| Crystal | System | Functional | Remark | Result |
|---|---|---|---|---|
| TiN(111), with a full layer of O in the places of the next N, and H on one O in three, carrying the product of Ru(chd)(CO)3 → Ru(chd)(CO)2* + CO | reaction Ru(chd)(CO)2* + H2 → Ru(chd)(CO)(H2)* + CO, 0.93 nm² cell | optB88-vdW//r2SCAN+rVV10 | not checked against measurements; the ligand could probably leave far faster unaided; the saddle may be that of another motion | activation barrier (from the adsorbed state) 1.61 eV; transition-state energy (relative to the separated reactants) 1.46 eV; largest barrier from a minimum on the path itself 1.55 eV |
| hydroxylated monoclinic ZrO2(-111) facet bearing 4.5 bridging OH groups per square nanometer | HfCl4 adsorbed on a full inhibitor layer of acetic acid (bound by AcOH + OH* → C2H3O2* + H2O; 4.5 per nm²), less one molecule per cell,, surface cell area 1.33 nm² | transition-state theory on optB88-vdW//r2SCAN+rVV10 | not checked against measurements; with estimated vibrations | Arrhenius activation energy of molecular desorption (250 °C) 2.04 eV; log10 of the rate constant of molecular desorption in s⁻¹ (150 °C) -7.1; log10 of the rate constant of molecular desorption in s⁻¹ (250 °C) -2.4; log10 of the rate constant of molecular desorption in s⁻¹ (350 °C) 0.8 |
| bare platinum(111) | reaction Hf(NMe2)4 → C8H23HfN4* + H* (by C-H scission; Hf(NMe2)4 = tetrakis(dimethylamido)hafnium) at a full inhibitor layer of butylphosphonic acid (bound by BuPO3H2 → PC4H10O3* + ½ H2; 4.8 per nm²), less one molecule per cell,, surface cell area 1.67 nm² | r2SCAN+rVV10 | the reference layer relaxed to a lower form | Bader charge of the reacting C atom at the transition state 0.47 e; Bader charge of the reacting H atom at the transition state 0.00 e |
| methylated amorphous SiO2 (a model of SiOCH), with 2.8 Si-CH3 and 1.4 OH per nm², carrying the product of O-H* + MoCp2H2 → O-MoH2(C5H5)* + CpH | reaction MoH2(C5H5)* + H2 → MoH3* + CpH, 1.45 nm² cell | ωB97M-V//r2SCAN+rVV10 | not checked against measurements; one patch of a glass that a learned potential made; the slab may have a lower form | reaction energy (from the separated reactants to the separated products) 3.06 eV |
| amorphous HfO2 with 6.7 OH per nm² | inhibitor layer of (dimethylamino)dimethyl(octyl)silane (bound by SiMe2(nOct)(NMe2) + H* → SiC10H23* + C2H7N), 1.19 nm² cell | optB88-vdW//r2SCAN+rVV10 | r2SCAN+rVV10 missed its lab check on layers' densities and losses; one patch of a glass that a learned potential made; sensitive to the site; this layer may not form | saturation coverage (until sites run out or further molecules gain over 1.0 eV less than the first) 3.3 molecules per nm² |
| a-Si3N4 surface bearing 4.3 NH2 groups and 4.3 NH groups per nm² | reaction N-H* + HfCl4 → N-HfCl3* + HCl at a full inhibitor layer of octylphosphonic acid (bound by OctPO3H2 + NH2* → PC8H18O3* + NH3; 4.3 per nm²), supercell area 1.16 nm², p_gas = 10 Pa | transition-state theory on r2SCAN+rVV10 | not checked against measurements; from a constrained structure, not a true saddle; its edge-sharing tetrahedra may be unusually reactive; one patch of a glass that a learned potential made; the slab has a lower form; with estimated vibrations | log10 of the prefactor of the reaction from the adsorbed state in s⁻¹ (250 °C) 10.8; log10 of the rate constant of the reaction from the adsorbed state in s⁻¹ (250 °C) -23.5 |
| amorphous MoO3 with 4.1 OH per nm² (a model of molybdenum's native oxide) | reaction C4H10O3P* + H2O → BuPO3H2 + OH* at a full inhibitor layer of butylphosphonic acid (bound by BuPO3H2 + OH* → PC4H10O3* + H2O; 3.4 per nm²), 1.46 nm² cell | optB88-vdW//r2SCAN+rVV10 | r2SCAN+rVV10 missed its lab check on layers' densities and losses; from a constrained structure, not a true saddle; one patch of a glass that a learned potential made | activation barrier (from the adsorbed state) 1.28 eV; transition-state energy (relative to the separated reactants) 0.81 eV |
| wurtzite CoO(0001) with 5.7 bridging OH per nm² (a model of cobalt's native oxide), carrying the product of O-H* + RuCpEt(CO)2 → O-RuEt(CO)2* + CpH | reaction RuEt(CO)2* + H2 → RuH(CO)2* + C2H6, supercell area 1.40 nm², p_gas = 10 Pa | transition-state theory on optB88-vdW//r2SCAN+rVV10 | not checked against measurements; a higher saddle may lie on the way; this method nearly closes the oxide's gap | log10 of the net rate per site in s⁻¹, ignoring competing reactions (150 °C) -8.9; log10 of the net rate per site in s⁻¹, ignoring competing reactions (250 °C) -6.7; log10 of the net rate per site in s⁻¹, ignoring competing reactions (350 °C) -5.2; log10 of the net rate per site in s⁻¹, ignoring competing reactions (450 °C) -4.2 |
| bare ruthenium(0001) | bis(2,4-dimethylpentadienyl)ruthenium adsorbed on a full inhibitor layer of (dimethylamino)trimethylsilane (bound by SiMe3(NMe2) → SiC5H14N* + ½ H2; 1.9 per nm²), surface cell area 1.57 nm² | transition-state theory on r2SCAN+rVV10 | not checked against measurements; with estimated vibrations | log10 of the rate constant of molecular desorption in s⁻¹ (150 °C) 11.9 |
| hydroxylated wurtzite ZnO(0001) (5.6 bridging OH/nm²) | reaction [C6H6N]* + HfCl4 → Cl* + [C6H6N]HfCl3 at a full inhibitor layer of aniline (bound by aniline + OH* → C6H6N* + H2O; 4.9 per nm²), less one molecule per cell,, surface cell area 1.44 nm² | r2SCAN+rVV10 | not checked against measurements; from a constrained structure, not a true saddle; the constraint may raise the top; the polar slab has an unscreened field | transition-state energy (relative to the separated reactants) 0.47 eV; activation barrier (from the adsorbed state) 1.03 eV |
| amorphous WO3 slab with a surface OH density of 4.1 per nm², modeling the native oxide on tungsten | reaction O-H* + HfCl4 → O-HfCl3* + HCl at a full inhibitor layer of trimethoxy(propyl)silane (bound by Si(nPr)(OMe)3 + H* → SiC5H13O2* + CH4O; 2.0 per nm²), less one molecule per cell,, surface cell area 1.46 nm² | rev-vdW-DF2//r2SCAN+rVV10 | not checked against measurements; one patch of a glass that a learned potential made; other bonds change too | reaction energy (from the separated reactants to the adsorbed products) -0.59 eV; reaction energy (from the separated reactants to the separated products) -0.21 eV |
| bare copper(100) | reaction [C4H9S]* + MoCl5 → Cl* + [C4H9S]MoCl4 at a full inhibitor layer of butanethiol (bound by BuSH → C4H9S* + ½ H2; 5.9 per nm²), surface cell area 1.01 nm² | rev-vdW-DF2//r2SCAN+rVV10 | not checked against measurements; a lower path may exist; an inhibitor lifts off the surface, over an unknown barrier; from a constrained structure, not a true saddle; includes a rearrangement of the surface; other bonds change too; the top may be a constrained point on the way into the layer | transition-state energy (relative to the separated reactants) 0.84 eV |
| bare iridium(111) | inhibitor layer of (dimethylamino)trimethylsilane (bound by SiMe3(NMe2) → SiC5H14N* + ½ H2), surface cell area 1.59 nm² | rev-vdW-DF2//r2SCAN+rVV10 | r2SCAN+rVV10 missed its lab check on layers' densities and losses | saturation coverage (until sites run out or further molecules gain over 0.8 eV less than the first) 1.9 molecules per nm² |
| bare molybdenum(110) | reaction MoCl5 → MoCl4* + Cl* at a full inhibitor layer of hexanethiol (bound by HexSH → C6H13S* + ½ H2; 5.9 per nm²), supercell area 1.54 nm², p_gas = 10 Pa | transition-state theory on optB88-vdW//r2SCAN+rVV10 | not checked against measurements; each molecule is taken to wait as the bound ion; from a constrained structure, not a true saddle; its electronic state is in doubt; the adsorbed precursor is ionized, so this holds only at about one per cell; the inhibitors move aside, over an unknown barrier; the product can fall back, so it assumes a further step that takes 1 s; the top may be a constrained point on the way into the layer; with estimated vibrations | log10 of the net rate per site in s⁻¹, ignoring competing reactions (250 °C) -16.0; log10 of the net rate per site in s⁻¹, ignoring competing reactions (400 °C) -12.7; log10 of the net rate per site in s⁻¹, ignoring competing reactions (550 °C) -11.9 |
| bare tungsten(110) | (cyclopentadienyl)tris(dimethylamido)hafnium adsorbed on a full inhibitor layer of (dimethylamino)dimethyl(octyl)silane (bound by SiMe2(nOct)(NMe2) → SiC11H26N* + CH3*; 1.3 per nm²), surface cell area 1.48 nm² | transition-state theory on optB88-vdW//r2SCAN+rVV10 | not checked against measurements; with estimated vibrations | Arrhenius activation energy of molecular desorption (250 °C) 1.10 eV; log10 of the rate constant of molecular desorption in s⁻¹ (150 °C) 6.0; log10 of the rate constant of molecular desorption in s⁻¹ (250 °C) 8.5; log10 of the rate constant of molecular desorption in s⁻¹ (350 °C) 10.2 |
| Ge(100)-(2×1) with two H per dimer, one on each dimer atom | reaction Ge-H* + Hf(NMe2)4 → Ge-NMe2* + HfH(NMe2)3 (Hf(NMe2)4 = tetrakis(dimethylamido)hafnium), surface cell area 1.28 nm² | rev-vdW-DF2//r2SCAN+rVV10 | r2SCAN+rVV10 missed its lab check on barriers; a lower path may exist | activation barrier (from the adsorbed state) 1.02 eV; transition-state energy (relative to the separated reactants) 0.42 eV |
| OH-terminated amorphous TiO2 (4.1 OH nm⁻²) | reaction Ru(acac)2(CO)2 → Ru(acac)2(CO)* + CO (Ru(acac)2(CO)2 = bis(acetylacetonato)dicarbonylruthenium), surface cell area 1.46 nm² | optB88-vdW//r2SCAN+rVV10 | r2SCAN+rVV10 missed its lab check on barriers; one patch of a glass that a learned potential made | transition-state energy (relative to the separated reactants) 0.10 eV; largest barrier from a minimum on the path itself 1.77 eV |
| pristine NiAl(110) against an amorphous SiO2 surface carrying 4.1 OH groups per nm² | initial uptake of tricarbonyl(trimethylenemethane)ruthenium with no inhibitor, precursor pressure of 10 Pa | transition-state theory on optB88-vdW//r2SCAN+rVV10 (no better than guessing on published processes) | r2SCAN+rVV10 missed its lab check on sticking probabilities; first steps on ideal surfaces, not a film's selectivity; one patch of a glass that a learned potential made; the reference surface relaxed to a lower form; the slab has a lower form; this approach missed its lab check on selectivity; uptake on NiAl(110) may be too high | log10 of the uptake rate on NiAl(110) over that on SiO2 (150 °C) 4.6 |
| Ru(0001), with a full layer of H in fcc hollows versus amorphous Si3N4 with 4.3 NH2 and 4.3 NH per nm² | initial uptake of MoF6 with no inhibitor, precursor pressure of 10 Pa | transition-state theory on r2SCAN+rVV10 (no better than guessing on published processes) | this method missed its lab check on sticking probabilities; first steps on ideal surfaces, not a film's selectivity; one patch of a glass that a learned potential made; the limits are for a further step that takes 1 s or no time; the slab has a lower form; this approach missed its lab check on selectivity; uptake on H-covered Ru may be too low | lower limit of log10 of the uptake rate on H-covered Ru over that on Si3N4 (250 °C) -22.6; lower limit of log10 of the uptake rate on H-covered Ru over that on Si3N4 (400 °C) -19.8; lower limit of log10 of the uptake rate on H-covered Ru over that on Si3N4 (550 °C) -17.8; upper limit of log10 of the uptake rate on H-covered Ru over that on Si3N4 (250 °C) -10.5; upper limit of log10 of the uptake rate on H-covered Ru over that on Si3N4 (400 °C) -7.7; upper limit of log10 of the uptake rate on H-covered Ru over that on Si3N4 (550 °C) -5.6 |
| bare cobalt(0001) | reaction Ru(acac)2(CO)2 → Ru(acac)2(CO)* + CO* (Ru(acac)2(CO)2 = bis(acetylacetonato)dicarbonylruthenium), surface cell area 1.47 nm² | RPBE//r2SCAN+rVV10 | not checked against measurements | reaction energy (from the separated reactants to the adsorbed products) 0.56 eV |
| OH-terminated amorphous Al2O3 (7.2 OH nm⁻²) | bis(acetylacetonato)dioxomolybdenum adsorbed on a full inhibitor layer of bis(dimethylamino)dimethylsilane (bound by SiMe2(NMe2)2 + H* → SiC4H12N* + C2H7N; 1.8 per nm²), surface cell area 1.11 nm² | transition-state theory on r2SCAN+rVV10 | not checked against measurements; crowded by its periodic images; one patch of a glass that a learned potential made; the slab has a lower form; with estimated vibrations | Arrhenius activation energy of molecular desorption (250 °C) 0.67 eV; log10 of the prefactor of molecular desorption in s⁻¹ (250 °C) 18.6; log10 of the rate constant of molecular desorption in s⁻¹ (150 °C) 10.5; log10 of the rate constant of molecular desorption in s⁻¹ (250 °C) 12.1 |
| AlN(0001), with NH2 on three in four of the top Al atoms and NH3 on the rest, carrying the product of Ru(PhEt)(Et-chd) → Ru(PhEt)* + Et-chd | H2 adsorbed, surface cell area 1.00 nm² | r2SCAN+rVV10 | not checked against measurements; includes a rearrangement of the surface; the polar slab has an unscreened field; the precursor's own reaction is doubtful | molecular adsorption energy (negative if bound) -0.09 eV |
| disordered RuO2 layer on Ru(0001), with 3.8 OH per nm² (a model of ruthenium's native oxide) | reaction MoO2Br2 → MoO2Br* + Br*, supercell area 1.57 nm², p_gas = 10 Pa | transition-state theory on r2SCAN+rVV10 | this method missed its lab check on sticking probabilities; includes a change of the surface's moments; one patch of a glass that a learned potential made; the adsorbed molecule has a nearly broken bond; the product can fall back, so it assumes a further step that takes 1 s; the product may have a lower form; the saddle may be that of another motion; with estimated vibrations | log10 of the net rate per site in s⁻¹, ignoring competing reactions (150 °C) -11.9; log10 of the net rate per site in s⁻¹, ignoring competing reactions (250 °C) -9.5; log10 of the net rate per site in s⁻¹, ignoring competing reactions (350 °C) -7.9; log10 of the net rate per site in s⁻¹, ignoring competing reactions (450 °C) -6.8 |
| clean distorted cubic-phase TaN(100) | reaction MoO2Cl2 → MoOCl2* + O* at a full inhibitor layer of pyridine (bound by pyridine → C5H4N* + ½ H2; 5.2 per nm²), surface cell area 1.54 nm² | rev-vdW-DF2//r2SCAN+rVV10 | not checked against measurements; the ideal slab's distortion is peculiar to this cell; the reference layer relaxed to a lower form | transition-state energy (relative to the separated reactants) 0.87 eV; shift of the transition-state energy by the inhibitor (inhibited less uninhibited surface, each at its best site) 5.45 eV; reaction energy (from the separated reactants to the adsorbed products) -0.53 eV |
| bare WC(0001), ending in W | HfCl4 adsorbed on a full inhibitor layer of aniline (bound by aniline → C6H6N* + ½ H2; 3.4 per nm²), 0.88 nm² cell | r2SCAN+rVV10 | the layer has a lower form | shortest distance from the molecule's Hf to an inhibitor's N 2.42 Å; height of the precursor's Hf above the undisturbed layer's top heavy atom 2.0 Å; net Bader charge of the adsorbed molecule -0.09 e |
| Ta(110) (bare) against a-Si3N4 terminated by NH2 at 4.3 per nm² and NH at 4.3 per nm² | initial uptake of MoF6 with no inhibitor, precursor pressure of 10 Pa | transition-state theory on optB88-vdW//r2SCAN+rVV10 (no better than guessing on published processes) | r2SCAN+rVV10 missed its lab check on sticking probabilities; first steps on ideal surfaces, not a film's selectivity; one patch of a glass that a learned potential made; the slab has a lower form; this approach missed its lab check on selectivity; uptake on Ta(110) may be too high | log10 of the uptake rate on Ta(110) over that on Si3N4 (250 °C) 0.5; log10 of the uptake rate on Ta(110) over that on Si3N4 (400 °C) 1.8 |
| hydroxylated hexagonal La2O3(0001), with 10.0 OH per nm² | reaction O-H* + MoCl5 → O-MoCl4* + HCl at a full inhibitor layer of aniline (bound by aniline + OH* → C6H6N* + H2O; 3.3 per nm²), 1.20 nm² cell, gas at 10 Pa | transition-state theory on optB88-vdW//r2SCAN+rVV10 | not checked against measurements; a surface atom is drawn up, over an unknown barrier; from a constrained structure, not a true saddle; the adsorbed precursor is ionized, so this holds only at about one per cell; the reference layer relaxed to a lower form; the slab has a lower form; the surface has many forms, and lower ones may exist; the true top may be higher; with estimated vibrations | log10 of the rate constant of the reaction from the adsorbed state in s⁻¹ (400 °C) 2.0 |